Compound, Case, Functional, Remark, Length of the newly formed Br-Ga bond in the product [Å]
fluorinated β-Ga2O3(010) with 11.6 F/nm², "ligand transfer F* + SiBr4 → Br* + SiFBr3, which hands Br to a top Ga atom (originally bonded to 3 F and 2 O), 1.37 nm² surface cell", r²SCAN+rVV10, "the surface is metastable, as it has a lower form", 2.47